Calculated properties

[hybrid DFT (HSE06)] AuCaSbSr (space group #216): frequency of the lowest Γ-point optical mode (negative values denote imaginary frequencies) = 47.00 cm^-1